Computed values

r²SCAN with spin–orbit coupling predicts that n-type conduction in trigonal SnAs₄Se₇ in P3̄m1, trigonal (remark: The undoped crystal's own electrons and holes change the coefficient by 10 μV/K or more up to 10¹⁹ per cm³ at 600 K and up to 10¹⁹ at 900 K, and the second set's often at heavier doping and lower temperature too. Those values hang on the gap, and on giving electrons and holes the same relaxation time. r2SCAN usually makes a gap too narrow. HSE06 gives these bands a gap of 0.42 eV) has a highest power factor normalised by the relaxation time at 300 K with a Seebeck coefficient of magnitude no less than 100 microvolts per K of 2.1 ×10¹⁰ W/(m K² s).
HSE06 with spin–orbit coupling predicts that p-type conduction in monoclinic Sr₂GeO₄ in P2₁/c, monoclinic (remark: The holes are so heavy that they may hop rather than move in bands, which the calculation assumes) has a max. power factor/τ (T = 900 K) of 8.4 ×10¹⁰ W/(m K² s).
HSE06 with spin–orbit coupling predicts that n-type conduction in monoclinic Ba₃Ge₂N₂ in P2₁/m, monoclinic has a max. power factor/τ (T = 300 K) of 0.24 ×10¹⁰ W/(m K² s) and a max. power factor/τ (T = 600 K) of 0.98 ×10¹⁰ W/(m K² s).
r²SCAN with spin–orbit coupling gives electrons in GeAs4Se7 in P-3m1 (remark: The undoped crystal's own electrons and holes change the coefficient by 10 μV/K or more up to 10¹⁸ per cm³ at 600 K and up to 10¹⁹ at 900 K, and the second set's often at heavier doping and lower temperature too. Those values hang on the gap, and on giving electrons and holes the same relaxation time. r2SCAN usually makes a gap too narrow. HSE06 gives these bands a gap of 0.66 eV) a highest power factor normalised by the relaxation time at 300 K with a Seebeck coefficient of magnitude no less than 100 microvolts per K of 2.3 ×10¹⁰ W/(m K² s).
HSE06 with spin–orbit coupling gives n-type conduction in tetragonal LaNbO₄ in I4₁/a, tetragonal a max. power factor/τ (T = 300 K) of 21 ×10¹⁰ W/(m K² s), a max. power factor/τ (T = 600 K) of 38 ×10¹⁰ W/(m K² s) and a max. power factor/τ (T = 900 K) of 41 ×10¹⁰ W/(m K² s).
r²SCAN with spin–orbit coupling gives electrons in Bi2SiO5 in C2/c a max. power factor/τ (T = 600 K) of 10 ×10¹⁰ W/(m K² s) and a max. power factor/τ (T = 900 K) of 11 ×10¹⁰ W/(m K² s).
HSE06 with spin–orbit coupling gives p-type conduction in orthorhombic YSi₃N₅ in P2₁2₁2₁, orthorhombic a max. power factor/τ (T = 600 K) of 14 ×10¹⁰ W/(m K² s) and a max. power factor/τ (T = 900 K) of 15 ×10¹⁰ W/(m K² s).
r²SCAN with spin–orbit coupling gives p-type conduction in trigonal ZnS in P3m1, trigonal a highest power factor normalised by the relaxation time at 300 K with a Seebeck coefficient of magnitude no less than 100 microvolts per K of 8.4 ×10¹⁰ W/(m K² s).
r²SCAN with spin–orbit coupling predicts that electrons in ZrCuSiP in P4/nmm (remark: The undoped crystal's own electrons and holes change the coefficient by 10 μV/K or more up to 10²¹ per cm³ at 300 K, up to 10²¹ at 600 K and up to 10²¹ at 900 K, and the second set's often at heavier doping and lower temperature too. Those values hang on the overlap, and on giving electrons and holes the same relaxation time. r2SCAN can close a real gap. HSE06 gives these bands no gap) has a max. power factor/τ (T = 600 K) of 3.6 ×10¹⁰ W/(m K² s).
HSE06 with spin–orbit coupling predicts that p-type conduction in triclinic SrBi₆O₄(PO₄)₄ in P1̄, triclinic (remark: The holes are so heavy that they may hop rather than move in bands, which the calculation assumes) has a max. power factor/τ (T = 900 K) of 15 ×10¹⁰ W/(m K² s).
HSE06 with spin–orbit coupling gives holes in Cu2O in P21/m a max. power factor/τ (T = 300 K) of 5.4 ×10¹⁰ W/(m K² s), a max. power factor/τ (T = 600 K) of 18 ×10¹⁰ W/(m K² s) and a max. power factor/τ (T = 900 K) of 36 ×10¹⁰ W/(m K² s).
HSE06 with spin–orbit coupling predicts that p-type conduction in monoclinic Bi₂Ge₃S₆ in C2/m, monoclinic has a max. power factor/τ (T = 300 K) of 5.6 ×10¹⁰ W/(m K² s), a max. power factor/τ (T = 600 K) of 11 ×10¹⁰ W/(m K² s) and a max. power factor/τ (T = 900 K) of 15 ×10¹⁰ W/(m K² s).
HSE06 with spin–orbit coupling gives p-type conduction in hexagonal Ba₃(BO₃)As in P6₃/mmc, hexagonal a max. power factor/τ (T = 900 K) of 49 ×10¹⁰ W/(m K² s).
HSE06 with spin–orbit coupling gives p-type conduction in orthorhombic BaMgSnSb₂ in Cmc2₁, orthorhombic a max. power factor/τ (T = 300 K) of 0.14 ×10¹⁰ W/(m K² s).
HSE06 with spin–orbit coupling predicts that p-type conduction in triclinic Ba₃WO₆ in P1̄, triclinic has a max. power factor/τ (T = 600 K) of 12 ×10¹⁰ W/(m K² s) and a max. power factor/τ (T = 900 K) of 13 ×10¹⁰ W/(m K² s).
HSE06 with spin–orbit coupling gives p-type conduction in rhombohedral CdIn₄P₄Se in R3m, rhombohedral a highest power factor normalised by the relaxation time at 600 K with a Seebeck coefficient of magnitude no less than 100 microvolts per K of 18 ×10¹⁰ W/(m K² s).
r²SCAN with spin–orbit coupling predicts that holes in SrLa2WO7 in P21/c (remark: The holes are so heavy that they may hop rather than move in bands, which the calculation assumes) has a max. power factor/τ (T = 300 K) of 7.3 ×10¹⁰ W/(m K² s), a max. power factor/τ (T = 600 K) of 8.8 ×10¹⁰ W/(m K² s) and a max. power factor/τ (T = 900 K) of 8.9 ×10¹⁰ W/(m K² s).
HSE06 with spin–orbit coupling gives n-type conduction in orthorhombic Ba₂SiS₄ in Pnma, orthorhombic a max. power factor/τ (T = 900 K) of 29 ×10¹⁰ W/(m K² s).
r²SCAN with spin–orbit coupling gives electrons in C3H4KN7O in P21 (remark: The electrons are so heavy that they may hop rather than move in bands, which the calculation assumes) a max. power factor/τ (T = 300 K) of 5.4 ×10¹⁰ W/(m K² s).
HSE06 with spin–orbit coupling predicts that n-type conduction in trigonal WMo₂Te₆ in P3m1, trigonal has a max. power factor/τ (T = 300 K) of 19 ×10¹⁰ W/(m K² s), a max. power factor/τ (T = 600 K) of 43 ×10¹⁰ W/(m K² s) and a max. power factor/τ (T = 900 K) of 63 ×10¹⁰ W/(m K² s).
HSE06 with spin–orbit coupling predicts that p-type conduction in trigonal Sn₂Sb₂Te₅ in P3̄m1, trigonal has a max. power factor/τ (T = 600 K) of 56 ×10¹⁰ W/(m K² s) and a max. power factor/τ (T = 900 K) of 81 ×10¹⁰ W/(m K² s).
HSE06 with spin–orbit coupling gives p-type conduction in monoclinic K₆Si₂O₇ in P2₁/c, monoclinic (remark: The holes are so heavy that they may hop rather than move in bands, which the calculation assumes) a max. power factor/τ (T = 300 K) of 6.1 ×10¹⁰ W/(m K² s), a max. power factor/τ (T = 600 K) of 5.0 ×10¹⁰ W/(m K² s) and a max. power factor/τ (T = 900 K) of 4.0 ×10¹⁰ W/(m K² s).
r²SCAN with spin–orbit coupling predicts that n-type conduction in trigonal Y₆Ge₃S₁₄ in P3, trigonal has a max. power factor/τ (T = 300 K) of 11 ×10¹⁰ W/(m K² s), a max. power factor/τ (T = 600 K) of 18 ×10¹⁰ W/(m K² s) and a max. power factor/τ (T = 900 K) of 21 ×10¹⁰ W/(m K² s).
HSE06 with spin–orbit coupling gives p-type conduction in hexagonal Ba(ClO₄)₂·3H₂O in P6₃/m, hexagonal (remark: The holes are so heavy that they may hop rather than move in bands, which the calculation assumes) a max. power factor/τ (T = 600 K) of 11 ×10¹⁰ W/(m K² s) and a max. power factor/τ (T = 900 K) of 8.8 ×10¹⁰ W/(m K² s).
HSE06 with spin–orbit coupling gives n-type conduction in monoclinic Sr₂TiSnO₆ in C2/m, monoclinic a highest power factor normalised by the relaxation time at 300 K with a Seebeck coefficient of magnitude no less than 100 microvolts per K of 3.1 ×10¹⁰ W/(m K² s).
HSE06 with spin–orbit coupling gives holes in MgAl2Si6O16 in P1 (remark: The holes are so heavy that they may hop rather than move in bands, which the calculation assumes) a max. power factor/τ (T = 300 K) of 3.1 ×10¹⁰ W/(m K² s) and a max. power factor/τ (T = 600 K) of 3.1 ×10¹⁰ W/(m K² s).
HSE06 with spin–orbit coupling predicts that electrons in Ba5Bi2O10 in Cc has a max. power factor/τ (T = 300 K) of 3.0 ×10¹⁰ W/(m K² s), a max. power factor/τ (T = 600 K) of 6.6 ×10¹⁰ W/(m K² s) and a max. power factor/τ (T = 900 K) of 9.0 ×10¹⁰ W/(m K² s).
HSE06 with spin–orbit coupling gives holes in Cd4ZnSe5 in R3m a max. power factor/τ (T = 900 K) of 36 ×10¹⁰ W/(m K² s).
HSE06 with spin–orbit coupling predicts that n-type conduction in tetragonal Zn₃BeTe₄ in I4̄2m, tetragonal has a max. power factor/τ (T = 300 K) of 22 ×10¹⁰ W/(m K² s), a max. power factor/τ (T = 600 K) of 76 ×10¹⁰ W/(m K² s) and a max. power factor/τ (T = 900 K) of 130 ×10¹⁰ W/(m K² s).
HSE06 with spin–orbit coupling predicts that n-type conduction in rhombohedral Sr₂Ti₇O₁₆ in R3̄, rhombohedral (remark: The electrons are so heavy that they may hop rather than move in bands, which the calculation assumes) has a max. power factor/τ (T = 600 K) of 28 ×10¹⁰ W/(m K² s) and a max. power factor/τ (T = 900 K) of 29 ×10¹⁰ W/(m K² s).
HSE06 with spin–orbit coupling predicts that holes in Sr2BiScO6 in P21/c has a max. power factor/τ (T = 300 K) of 34 ×10¹⁰ W/(m K² s), a max. power factor/τ (T = 600 K) of 43 ×10¹⁰ W/(m K² s) and a max. power factor/τ (T = 900 K) of 45 ×10¹⁰ W/(m K² s).
HSE06 with spin–orbit coupling predicts that p-type conduction in monoclinic BaPd₂S₄ in P2₁/m, monoclinic has a max. power factor/τ (T = 300 K) of 13 ×10¹⁰ W/(m K² s), a max. power factor/τ (T = 600 K) of 26 ×10¹⁰ W/(m K² s) and a max. power factor/τ (T = 900 K) of 32 ×10¹⁰ W/(m K² s).